Task: estimate the transition-state theory with Eckart tunneling on ωB97M-V//ωB97X-D3(BJ) result for the gas-phase ligand-exchange reaction RuCl₂(CO)₃ + Si₂H₆ → RuHCl(CO)₃ + SiH₃SiH₂Cl (remark: not checked against measurements; overstated, as the saddle lies below the reactants).
Answer: log10 of the rate constant in cm³ molecule⁻¹ s⁻¹ (100 °C, high-pressure limit) -9.5, log10 of the rate constant in cm³ molecule⁻¹ s⁻¹ (200 °C, high-pressure limit) -9.6, log10 of the rate constant in cm³ molecule⁻¹ s⁻¹ (300 °C, high-pressure limit) -10.1 and log10 of the rate constant in cm³ molecule⁻¹ s⁻¹ (400 °C, high-pressure limit) -10.8

Task: estimate the transition-state theory with Eckart tunneling on r2SCAN-D4//ωB97X-D3(BJ) result for the gas-phase abstraction TiF4 + H → TiF3 + HF (remark: not checked against measurements).
Answer: log10 of the rate constant in cm³ molecule⁻¹ s⁻¹ (100 °C, high-pressure limit) -18.6, log10 of the rate constant in cm³ molecule⁻¹ s⁻¹ (200 °C, high-pressure limit) -16.7, log10 of the rate constant in cm³ molecule⁻¹ s⁻¹ (300 °C, high-pressure limit) -15.5 and log10 of the rate constant in cm³ molecule⁻¹ s⁻¹ (400 °C, high-pressure limit) -14.7

Q: What does transition-state theory with Eckart tunneling on PW6B95-D3(BJ)//ωB97X-D3(BJ) give for the protonolysis reaction WCl₆(g) + N₂H₄(g) → W(NH₂NH)Cl₅(g) + HCl(g) (remark: the same calculation in ωB97M-V missed its lab check on rates)?
A: The log10 of the rate constant in cm³ molecule⁻¹ s⁻¹ (100 °C, high-pressure limit) is -21.0, the log10 of the rate constant in cm³ molecule⁻¹ s⁻¹ (200 °C, high-pressure limit) is -19.5, the log10 of the rate constant in cm³ molecule⁻¹ s⁻¹ (300 °C, high-pressure limit) is -18.4 and the log10 of the rate constant in cm³ molecule⁻¹ s⁻¹ (400 °C, high-pressure limit) is -17.7.

Task: estimate the transition-state theory with Eckart tunneling on r2SCAN-D4//ωB97X-D3(BJ) result for the gas-phase abstraction Ni(dmap)2 + H → Ni(CH3N(CH3)CH2C(CH3)O)(dmap) + H2 (dmap: 1-dimethylamino-2-propoxide) (remark: not checked against measurements).
Answer: log10 of the rate constant in cm³ molecule⁻¹ s⁻¹ (100 °C, high-pressure limit) -8.7, log10 of the rate constant in cm³ molecule⁻¹ s⁻¹ (200 °C, high-pressure limit) -8.6, log10 of the rate constant in cm³ molecule⁻¹ s⁻¹ (300 °C, high-pressure limit) -8.7 and log10 of the rate constant in cm³ molecule⁻¹ s⁻¹ (400 °C, high-pressure limit) -8.7

Task: estimate the transition-state theory with Eckart tunneling on PW6B95-D3(BJ)//ωB97X-D3(BJ) result for the gas-phase silylation SiHCl3 + SiHCl3 → SiHCl2SiCl3 + HCl (remark: not checked against measurements).
Answer: log10 of the rate constant in cm³ molecule⁻¹ s⁻¹ (100 °C, high-pressure limit) -51.1, log10 of the rate constant in cm³ molecule⁻¹ s⁻¹ (200 °C, high-pressure limit) -43.4, log10 of the rate constant in cm³ molecule⁻¹ s⁻¹ (300 °C, high-pressure limit) -38.3 and log10 of the rate constant in cm³ molecule⁻¹ s⁻¹ (400 °C, high-pressure limit) -34.7

Q: What does transition-state theory with Eckart tunneling on PW6B95-D3(BJ)//ωB97X-D3(BJ) give for the gas-phase addition of H₂O to MoO₂I₂ to form MoO(OH)₂I₂ (remark: not checked against measurements; may be far slower at low pressure)?
A: The log10 of the rate constant in cm³ molecule⁻¹ s⁻¹ (100 °C, high-pressure limit) is -23.9, the log10 of the rate constant in cm³ molecule⁻¹ s⁻¹ (200 °C, high-pressure limit) is -21.9, the log10 of the rate constant in cm³ molecule⁻¹ s⁻¹ (300 °C, high-pressure limit) is -20.5 and the log10 of the rate constant in cm³ molecule⁻¹ s⁻¹ (400 °C, high-pressure limit) is -19.4.

Task: estimate the transition-state theory with Eckart tunneling on PBE0-D3(BJ)//ωB97X-D3(BJ) result for the protonolysis reaction Zn(CH₃)₂(g) + HCl(g) → Zn(CH₃)Cl(g) + CH₄(g) (remark: the same calculation in ωB97M-V missed its lab check on rates).
Answer: log10 of the rate constant in cm³ molecule⁻¹ s⁻¹ (100 °C, high-pressure limit) -15.1, log10 of the rate constant in cm³ molecule⁻¹ s⁻¹ (200 °C, high-pressure limit) -14.5, log10 of the rate constant in cm³ molecule⁻¹ s⁻¹ (300 °C, high-pressure limit) -14.1 and log10 of the rate constant in cm³ molecule⁻¹ s⁻¹ (400 °C, high-pressure limit) -13.8

Task: estimate the transition-state theory with Eckart tunneling on PW6B95-D3(BJ)//ωB97X-D3(BJ) (ωB97X-V for some structures) result for the gas-phase ligand-exchange reaction RuOF₄ + Al(CH₃)₃ → RuO(CH₃)F₃ + Al(CH₃)₂F (remark: not checked against measurements; overstated, as the saddle lies below the reactants).
Answer: log10 of the rate constant in cm³ molecule⁻¹ s⁻¹ (100 °C, high-pressure limit) -10.3, log10 of the rate constant in cm³ molecule⁻¹ s⁻¹ (200 °C, high-pressure limit) -11.1, log10 of the rate constant in cm³ molecule⁻¹ s⁻¹ (300 °C, high-pressure limit) -11.7 and log10 of the rate constant in cm³ molecule⁻¹ s⁻¹ (400 °C, high-pressure limit) -12.0

Task: estimate the transition-state theory with Eckart tunneling on PBE0-D3(BJ)//ωB97X-D3(BJ) result for the gas-phase protolysis Pt(CH2CHCH2)2 + N2H4 → Pt(CH2CHCH2)(NH2NH) + CH3CHCH2 (remark: the same calculation in ωB97M-V missed its lab check on rates).
Answer: log10 of the rate constant in cm³ molecule⁻¹ s⁻¹ (100 °C, high-pressure limit) -20.9, log10 of the rate constant in cm³ molecule⁻¹ s⁻¹ (200 °C, high-pressure limit) -19.5, log10 of the rate constant in cm³ molecule⁻¹ s⁻¹ (300 °C, high-pressure limit) -18.5 and log10 of the rate constant in cm³ molecule⁻¹ s⁻¹ (400 °C, high-pressure limit) -17.8

Q: What does transition-state theory with Eckart tunneling on PBE0-D3(BJ)//ωB97X-D3(BJ) give for the gas-phase reaction Si(CH3)3(OCH3) + cyclo[OSiH2OSiH2OSiH2OSiH2] → Si(CH3)3(OSiH2OSiH2OSiH2OSiH2OCH3) (second reactant: a molecular model of a siloxane ring of four Si; surface modeled: silica) (remark: not checked against measurements)?
A: The log10 of the rate constant in cm³ molecule⁻¹ s⁻¹ (100 °C, high-pressure limit) is -31.8, the log10 of the rate constant in cm³ molecule⁻¹ s⁻¹ (200 °C, high-pressure limit) is -28.7, the log10 of the rate constant in cm³ molecule⁻¹ s⁻¹ (300 °C, high-pressure limit) is -26.7 and the log10 of the rate constant in cm³ molecule⁻¹ s⁻¹ (400 °C, high-pressure limit) is -25.2.

Task: estimate the transition-state theory with Eckart tunneling on r2SCAN-D4//ωB97X-D3(BJ) (ωB97X-V for some structures) result for the gas-phase oxidative addition MoCp(CO)(NO) + H2O → MoHCp(OH)(CO)(NO) (remark: the same calculation in ωB97M-V missed its lab check on rates; may be far slower at low pressure).
Answer: log10 of the rate constant in cm³ molecule⁻¹ s⁻¹ (100 °C, high-pressure limit) -11.2, log10 of the rate constant in cm³ molecule⁻¹ s⁻¹ (200 °C, high-pressure limit) -11.7, log10 of the rate constant in cm³ molecule⁻¹ s⁻¹ (300 °C, high-pressure limit) -12.0 and log10 of the rate constant in cm³ molecule⁻¹ s⁻¹ (400 °C, high-pressure limit) -12.2

Q: What does transition-state theory with Eckart tunneling on PBE0-D3(BJ)//ωB97X-D3(BJ) give for the oxidative addition Ir(acac)(CO)₂ (g) + CH₃OH (g) → IrH(CH₃O)(acac)(CO)₂ (g) (acac: acetylacetonate) (remark: the same calculation in ωB97M-V missed its lab check on rates; may be far slower at low pressure)?
A: The log10 of the rate constant in cm³ molecule⁻¹ s⁻¹ (100 °C, high-pressure limit) is -37.3, the log10 of the rate constant in cm³ molecule⁻¹ s⁻¹ (200 °C, high-pressure limit) is -32.5, the log10 of the rate constant in cm³ molecule⁻¹ s⁻¹ (300 °C, high-pressure limit) is -29.3 and the log10 of the rate constant in cm³ molecule⁻¹ s⁻¹ (400 °C, high-pressure limit) is -27.0.

Task: estimate the transition-state theory with Eckart tunneling on PBE0-D3(BJ)//ωB97X-D3(BJ) result for the gas-phase formation of SiHCl₂SiCl₃ and SiHCl₃ from SiH₂Cl₂ and Si₂Cl₆ by silylation (remark: not checked against measurements).
Answer: log10 of the rate constant in cm³ molecule⁻¹ s⁻¹ (100 °C, high-pressure limit) -50.9, log10 of the rate constant in cm³ molecule⁻¹ s⁻¹ (200 °C, high-pressure limit) -43.4, log10 of the rate constant in cm³ molecule⁻¹ s⁻¹ (300 °C, high-pressure limit) -38.4 and log10 of the rate constant in cm³ molecule⁻¹ s⁻¹ (400 °C, high-pressure limit) -34.9

Task: estimate the transition-state theory with Eckart tunneling on PBE0-D3(BJ)//ωB97X-D3(BJ) (ωB97X-V for some structures) result for the gas-phase formation of Mo(SiHCl₂)Cl₄ and HCl from MoCl₅ and SiH₂Cl₂ by silylation (remark: not checked against measurements).
Answer: log10 of the rate constant in cm³ molecule⁻¹ s⁻¹ (100 °C, high-pressure limit) -25.9, log10 of the rate constant in cm³ molecule⁻¹ s⁻¹ (200 °C, high-pressure limit) -23.6, log10 of the rate constant in cm³ molecule⁻¹ s⁻¹ (300 °C, high-pressure limit) -22.1 and log10 of the rate constant in cm³ molecule⁻¹ s⁻¹ (400 °C, high-pressure limit) -21.0

Task: estimate the transition-state theory with Eckart tunneling on r2SCAN-D4//ωB97X-D3(BJ) result for the gas-phase addition of NH₃ to MoO₂I₂ to form MoO(NH₂)(OH)I₂ (remark: not checked against measurements; may be far slower at low pressure).
Answer: log10 of the rate constant in cm³ molecule⁻¹ s⁻¹ (100 °C, high-pressure limit) -25.6, log10 of the rate constant in cm³ molecule⁻¹ s⁻¹ (200 °C, high-pressure limit) -23.1, log10 of the rate constant in cm³ molecule⁻¹ s⁻¹ (300 °C, high-pressure limit) -21.4 and log10 of the rate constant in cm³ molecule⁻¹ s⁻¹ (400 °C, high-pressure limit) -20.2

Q: What does transition-state theory with Eckart tunneling on PW6B95-D3(BJ)//ωB97X-D3(BJ) give for the gas-phase ligand exchange Rh(CH2CHCHCH2)Cp + Al(CH3)3 → Rh(CH2CHCHCH2)(CH3) + Al(CH3)2Cp (remark: not checked against measurements; in ωB97M-V at 300 °C it's limited by the products' separation, so only an upper bound)?
A: The log10 of the rate constant in cm³ molecule⁻¹ s⁻¹ (100 °C, high-pressure limit) is -32.9, the log10 of the rate constant in cm³ molecule⁻¹ s⁻¹ (200 °C, high-pressure limit) is -27.6, the log10 of the rate constant in cm³ molecule⁻¹ s⁻¹ (300 °C, high-pressure limit) is -24.1 and the log10 of the rate constant in cm³ molecule⁻¹ s⁻¹ (400 °C, high-pressure limit) is -21.6.

Task: estimate the transition-state theory with Eckart tunneling on r2SCAN-D4//ωB97X-D3(BJ) result for the gas-phase ligand exchange Pt(acac)2 + AlCl3 → Pt(acac)Cl + Al(acac)Cl2 (acac: acetylacetonate) (remark: not checked against measurements; the pair may be trapped as a complex).
Answer: log10 of the rate constant in cm³ molecule⁻¹ s⁻¹ (100 °C, high-pressure limit) -18.4, log10 of the rate constant in cm³ molecule⁻¹ s⁻¹ (200 °C, high-pressure limit) -17.7, log10 of the rate constant in cm³ molecule⁻¹ s⁻¹ (300 °C, high-pressure limit) -17.2 and log10 of the rate constant in cm³ molecule⁻¹ s⁻¹ (400 °C, high-pressure limit) -16.9

Q: What does transition-state theory with Eckart tunneling on r2SCAN-D4//ωB97X-D3(BJ) give for the gas-phase ligand-exchange reaction TaI₅ + Si₂H₆ → TaHI₄ + SiH₃SiH₂I (remark: not checked against measurements)?
A: The log10 of the rate constant in cm³ molecule⁻¹ s⁻¹ (100 °C, high-pressure limit) is -24.3, the log10 of the rate constant in cm³ molecule⁻¹ s⁻¹ (200 °C, high-pressure limit) is -22.3, the log10 of the rate constant in cm³ molecule⁻¹ s⁻¹ (300 °C, high-pressure limit) is -20.9 and the log10 of the rate constant in cm³ molecule⁻¹ s⁻¹ (400 °C, high-pressure limit) is -20.0.

Q: What does transition-state theory with Eckart tunneling on PBE0-D3(BJ)//ωB97X-D3(BJ) give for the gas-phase silylation WH2Cp2 + SiH4 → WH2(SiH3)Cp + CpH (remark: not checked against measurements; in ωB97M-V at 300 °C it's limited by the products' separation, so only an upper bound; a ground state's spin is unsure; needs a change of spin, so may be far slower; strong spin-orbit coupling is left out)?
A: The log10 of the rate constant in cm³ molecule⁻¹ s⁻¹ (100 °C, singlet path, high-pressure limit) is -46.8, the log10 of the rate constant in cm³ molecule⁻¹ s⁻¹ (200 °C, singlet path, high-pressure limit) is -38.0, the log10 of the rate constant in cm³ molecule⁻¹ s⁻¹ (300 °C, singlet path, high-pressure limit) is -32.2 and the log10 of the rate constant in cm³ molecule⁻¹ s⁻¹ (400 °C, singlet path, high-pressure limit) is -28.1.

Task: estimate the transition-state theory with Eckart tunneling on CCSD(T)//ωB97X-D3(BJ) result for the gas-phase ligand-exchange reaction SiHCl₃ + AlI₃ → SiHCl₂I + AlClI₂ (remark: not checked against measurements; its basis overbinds saddles with such heavy atoms, so the barrier is probably too low).
Answer: log10 of the rate constant in cm³ molecule⁻¹ s⁻¹ (100 °C, high-pressure limit) -24.2, log10 of the rate constant in cm³ molecule⁻¹ s⁻¹ (200 °C, high-pressure limit) -22.3, log10 of the rate constant in cm³ molecule⁻¹ s⁻¹ (300 °C, high-pressure limit) -21.1 and log10 of the rate constant in cm³ molecule⁻¹ s⁻¹ (400 °C, high-pressure limit) -20.2

Q: What does transition-state theory with Eckart tunneling on r2SCAN-D4//ωB97X-D3(BJ) give for the gas-phase protolysis SiH2Cl2 + HN(CH3)2 → SiH2ClN(CH3)2 + HCl (remark: the same calculation in ωB97M-V missed its lab check on rates)?
A: The log10 of the rate constant in cm³ molecule⁻¹ s⁻¹ (100 °C, high-pressure limit) is -14.1, the log10 of the rate constant in cm³ molecule⁻¹ s⁻¹ (200 °C, high-pressure limit) is -14.1, the log10 of the rate constant in cm³ molecule⁻¹ s⁻¹ (300 °C, high-pressure limit) is -14.1 and the log10 of the rate constant in cm³ molecule⁻¹ s⁻¹ (400 °C, high-pressure limit) is -14.1.

Task: estimate the transition-state theory with Eckart tunneling on CCSD(T)//ωB97X-D3(BJ) result for the gas-phase oxidative addition Ru(CO)4 + CH4 → RuH(CH3)(CO)4 (remark: the same calculation in ωB97M-V missed its lab check on rates; may be far slower at low pressure; its basis overbinds saddles with such heavy atoms, so the barrier is probably too low).
Answer: log10 of the rate constant in cm³ molecule⁻¹ s⁻¹ (100 °C, high-pressure limit) -20.4, log10 of the rate constant in cm³ molecule⁻¹ s⁻¹ (200 °C, high-pressure limit) -18.9, log10 of the rate constant in cm³ molecule⁻¹ s⁻¹ (300 °C, high-pressure limit) -17.8 and log10 of the rate constant in cm³ molecule⁻¹ s⁻¹ (400 °C, high-pressure limit) -17.0

Task: estimate the transition-state theory with Eckart tunneling on r2SCAN-D4//ωB97X-D3(BJ) result for the gas-phase formation of Mo(SiH₃)Cl₃ and HCl from MoCl₄ and SiH₄ by silylation (remark: not checked against measurements).
Answer: log10 of the rate constant in cm³ molecule⁻¹ s⁻¹ (100 °C, high-pressure limit) -29.4, log10 of the rate constant in cm³ molecule⁻¹ s⁻¹ (200 °C, high-pressure limit) -25.8, log10 of the rate constant in cm³ molecule⁻¹ s⁻¹ (300 °C, high-pressure limit) -23.3 and log10 of the rate constant in cm³ molecule⁻¹ s⁻¹ (400 °C, high-pressure limit) -21.6

Q: What does transition-state theory with Eckart tunneling on r2SCAN-D4//ωB97X-D3(BJ) give for the gas-phase addition MoOCl3 + H2 → MoH(OH)Cl3 (remark: not checked against measurements; may be far slower at low pressure)?
A: The log10 of the rate constant in cm³ molecule⁻¹ s⁻¹ (100 °C, high-pressure limit) is -33.6, the log10 of the rate constant in cm³ molecule⁻¹ s⁻¹ (200 °C, high-pressure limit) is -29.3, the log10 of the rate constant in cm³ molecule⁻¹ s⁻¹ (300 °C, high-pressure limit) is -26.4 and the log10 of the rate constant in cm³ molecule⁻¹ s⁻¹ (400 °C, high-pressure limit) is -24.3.

Task: estimate the transition-state theory with Eckart tunneling on PBE0-D3(BJ)//ωB97X-D3(BJ) result for the gas-phase oxidative addition RhCl(CO) + CH3CH2I → Rh(C2H5)ClI(CO) (remark: the same calculation in ωB97M-V missed its lab check on rates; needs a change of spin, so may be far slower; overstated, as the saddle lies below the reactants; may be far slower at low pressure; backside and radical paths weren't searched).
Answer: log10 of the rate constant in cm³ molecule⁻¹ s⁻¹ (100 °C, singlet path, high-pressure limit) -10.1, log10 of the rate constant in cm³ molecule⁻¹ s⁻¹ (200 °C, singlet path, high-pressure limit) -10.9, log10 of the rate constant in cm³ molecule⁻¹ s⁻¹ (300 °C, singlet path, high-pressure limit) -11.5 and log10 of the rate constant in cm³ molecule⁻¹ s⁻¹ (400 °C, singlet path, high-pressure limit) -12.0

Task: estimate the transition-state theory with Eckart tunneling on ωB97M-V//ωB97X-D3(BJ) result for the gas-phase abstraction Rh(acac)(cod) + OH → Rh(cyclo[CH2CH2CHCHCH2CHCHCH])(acac) + H2O (acac: acetylacetonate, cod: 1,5-cyclooctadiene) (remark: not checked against measurements; overstated, as the saddle lies below the reactants).
Answer: log10 of the rate constant in cm³ molecule⁻¹ s⁻¹ (100 °C, high-pressure limit) -9.8, log10 of the rate constant in cm³ molecule⁻¹ s⁻¹ (200 °C, high-pressure limit) -10.5, log10 of the rate constant in cm³ molecule⁻¹ s⁻¹ (300 °C, high-pressure limit) -10.9 and log10 of the rate constant in cm³ molecule⁻¹ s⁻¹ (400 °C, high-pressure limit) -11.2

Task: estimate the transition-state theory with Eckart tunneling on CCSD(T)//ωB97X-D3(BJ) result for the gas-phase addition of NH₃ to MoO₂Cl₂ to form MoO(NH₂)(OH)Cl₂ (remark: not checked against measurements; may be far slower at low pressure; its basis overbinds saddles with such heavy atoms, so the barrier is probably too low).
Answer: log10 of the rate constant in cm³ molecule⁻¹ s⁻¹ (100 °C, high-pressure limit) -28.5, log10 of the rate constant in cm³ molecule⁻¹ s⁻¹ (200 °C, high-pressure limit) -25.4, log10 of the rate constant in cm³ molecule⁻¹ s⁻¹ (300 °C, high-pressure limit) -23.3 and log10 of the rate constant in cm³ molecule⁻¹ s⁻¹ (400 °C, high-pressure limit) -21.8

Task: estimate the transition-state theory with Eckart tunneling on PBE0-D3(BJ)//ωB97X-D3(BJ) result for the gas-phase reaction HfCp2Cl2 + Si(NH2)4 → Hf(NHSi(NH2)3)CpCl2 + CpH (second reactant: a molecular model of an amino group; surface modeled: silicon nitride) (remark: not checked against measurements; another of the model's groups binds in the highest saddle, which may lie too low).
Answer: log10 of the rate constant in cm³ molecule⁻¹ s⁻¹ (100 °C, high-pressure limit) -24.4, log10 of the rate constant in cm³ molecule⁻¹ s⁻¹ (200 °C, high-pressure limit) -22.8, log10 of the rate constant in cm³ molecule⁻¹ s⁻¹ (300 °C, high-pressure limit) -21.7 and log10 of the rate constant in cm³ molecule⁻¹ s⁻¹ (400 °C, high-pressure limit) -20.9

Task: estimate the transition-state theory with Eckart tunneling on r2SCAN-D4//ωB97X-D3(BJ) result for the gas-phase reaction WCl5 + B(OH)(OSiH3)2 → W(OB(OSiH3)2)Cl4 + HCl (second reactant: a molecular model of boron's hydroxyl; surface modeled: silica) (remark: not checked against measurements; strong spin-orbit coupling is left out).
Answer: log10 of the rate constant in cm³ molecule⁻¹ s⁻¹ (100 °C, high-pressure limit) -16.6, log10 of the rate constant in cm³ molecule⁻¹ s⁻¹ (200 °C, high-pressure limit) -16.4, log10 of the rate constant in cm³ molecule⁻¹ s⁻¹ (300 °C, high-pressure limit) -16.2 and log10 of the rate constant in cm³ molecule⁻¹ s⁻¹ (400 °C, high-pressure limit) -16.1

Q: What does transition-state theory with Eckart tunneling on PW6B95-D3(BJ)//ωB97X-D3(BJ) give for the gas-phase ligand-exchange reaction BBr₃ + SiH₂Cl₂ → BBr₂Cl + SiH₂BrCl (remark: not checked against measurements)?
A: The log10 of the rate constant in cm³ molecule⁻¹ s⁻¹ (100 °C, high-pressure limit) is -29.7, the log10 of the rate constant in cm³ molecule⁻¹ s⁻¹ (200 °C, high-pressure limit) is -26.5, the log10 of the rate constant in cm³ molecule⁻¹ s⁻¹ (300 °C, high-pressure limit) is -24.4 and the log10 of the rate constant in cm³ molecule⁻¹ s⁻¹ (400 °C, high-pressure limit) is -23.0.

Task: estimate the transition-state theory with Eckart tunneling on r2SCAN-D4//ωB97X-D3(BJ) result for the gas-phase protolysis Si(CH3)3(N(CH3)2) + HI → SiI(CH3)3 + HN(CH3)2 (remark: the same calculation in ωB97M-V missed its lab check on rates; overstated, as the saddle lies below the reactants).
Answer: log10 of the rate constant in cm³ molecule⁻¹ s⁻¹ (100 °C, high-pressure limit) -16.3, log10 of the rate constant in cm³ molecule⁻¹ s⁻¹ (200 °C, high-pressure limit) -15.9, log10 of the rate constant in cm³ molecule⁻¹ s⁻¹ (300 °C, high-pressure limit) -15.7 and log10 of the rate constant in cm³ molecule⁻¹ s⁻¹ (400 °C, high-pressure limit) -15.5

Task: estimate the transition-state theory with Eckart tunneling on PW6B95-D3(BJ)//ωB97X-D3(BJ) result for the gas-phase oxidative-addition pathway from IrH(CO)₃ + HCl to IrH₂Cl(CO)₃ (remark: the same calculation in ωB97M-V missed its lab check on rates; may be far slower at low pressure).
Answer: log10 of the rate constant in cm³ molecule⁻¹ s⁻¹ (100 °C, high-pressure limit) -19.9, log10 of the rate constant in cm³ molecule⁻¹ s⁻¹ (200 °C, high-pressure limit) -18.5, log10 of the rate constant in cm³ molecule⁻¹ s⁻¹ (300 °C, high-pressure limit) -17.5 and log10 of the rate constant in cm³ molecule⁻¹ s⁻¹ (400 °C, high-pressure limit) -16.8